First-principles data

formula  system  method  remark  k_ion (Maxwellian electrons, k_BT = 2 eV) [m³/s]  k_ion (Maxwellian electrons, k_BT = 3 eV) [m³/s]  k_ion (Maxwellian electrons, k_BT = 5 eV) [m³/s]  k_ion (Maxwellian electrons, k_BT = 10 eV) [m³/s]
gaseous W(vinyl)F5  name: pentafluoro(vinyl)tungsten  binary-encounter-Bethe (BEB) theory on Hartree-Fock orbitals with an ωB97M-V threshold  not checked against measurements; Hartree-Fock's electronic state may differ from DFT's  8.2e-17  8.4e-16  7.3e-15  5.2e-14
gaseous GeFBr3  name: tribromofluorogermane  binary-encounter-Bethe (BEB) theory on Hartree-Fock orbitals with an ωB97M-V threshold  not checked against measurements  2.4e-16  2.5e-15  1.8e-14  9.9e-14
gaseous VO(OiPr)2  name: diisopropoxooxovanadium  binary-encounter-Bethe (BEB) theory on Hartree-Fock orbitals with an ωB97M-V threshold  not checked against measurements; Hartree-Fock's electronic state may differ from DFT's  2.8e-16  2.7e-15  2.1e-14  1.3e-13
gaseous SnH2(OMe)  name: dihydrido(methoxo)tin  binary-encounter-Bethe (BEB) theory on Hartree-Fock orbitals with an ωB97M-V threshold  not checked against measurements  3.6e-16  2.4e-15  1.4e-14  6.6e-14
gaseous InHI  name: hydridoiodoindium  binary-encounter-Bethe (BEB) theory on Hartree-Fock orbitals with an ωB97M-V threshold  not checked against measurements  7.5e-16  4.7e-15  2.4e-14  9.5e-14
gaseous Zn(SiH3)  name: (silyl)zinc  binary-encounter-Bethe (BEB) theory on Hartree-Fock orbitals with an ωB97M-V threshold  not checked against measurements  8.7e-16  4.4e-15  2e-14  7.7e-14
gaseous Si(NEtMe)(OMe)3  name: (ethylmethylamino)trimethoxysilane  binary-encounter-Bethe (BEB) theory on Hartree-Fock orbitals with an ωB97M-V threshold  not checked against measurements  4.5e-16  3.6e-15  2.5e-14  1.5e-13
gaseous PMe2(iPr)  name: isopropyldimethylphosphine  binary-encounter-Bethe (BEB) theory on Hartree-Fock orbitals with an ωB97M-V threshold  not checked against measurements  5.9e-16  4e-15  2.4e-14  1.2e-13
gaseous SiCl3(NH2)  name: aminotrichlorosilane  binary-encounter-Bethe (BEB) theory on Hartree-Fock orbitals with an ωB97M-V threshold  not checked against measurements  1.8e-16  1.9e-15  1.5e-14  8.9e-14
gaseous CoO(OH)2  name: dihydroxooxocobalt  binary-encounter-Bethe (BEB) theory on Hartree-Fock orbitals with an ωB97M-V threshold  not checked against measurements; its ionization threshold is unsure; Hartree-Fock's electronic state may differ from DFT's  4.7e-17  5.7e-16  5.1e-15  3.5e-14
gaseous MoMe(CO)  name: carbonyl(methyl)molybdenum  binary-encounter-Bethe (BEB) theory on Hartree-Fock orbitals with an ωB97M-V threshold  not checked against measurements; Hartree-Fock's electronic state may differ from DFT's  6.9e-16  4.1e-15  2.1e-14  9.1e-14
gaseous Co(O2CH)2  name: bis(formato)cobalt  binary-encounter-Bethe (BEB) theory on Hartree-Fock orbitals with an ωB97M-V threshold  not checked against measurements; Hartree-Fock's electronic state may differ from DFT's  7.9e-17  8.9e-16  7.8e-15  5.3e-14
gaseous TeOCl  name: chlorooxotellurium  binary-encounter-Bethe (BEB) theory on Hartree-Fock orbitals with an ωB97M-V threshold  not checked against measurements  2.4e-16  1.9e-15  1.2e-14  6.1e-14
gaseous BH2F  name: fluoroborane  binary-encounter-Bethe (BEB) theory on Hartree-Fock orbitals with an ωB97M-V threshold  not checked against measurements  2.4e-17  2.8e-16  2.5e-15  1.7e-14
gaseous InMe(SiH3)  name: methyl(silyl)indium  binary-encounter-Bethe (BEB) theory on Hartree-Fock orbitals with an ωB97M-V threshold  not checked against measurements  1e-15  5.3e-15  2.5e-14  1e-13
gaseous TiCp2  name: bis(cyclopentadienyl)titanium  binary-encounter-Bethe (BEB) theory on Hartree-Fock orbitals with an ωB97M-V threshold  not checked against measurements; Hartree-Fock's electronic state may differ from DFT's  3.4e-15  1.5e-14  6e-14  2.3e-13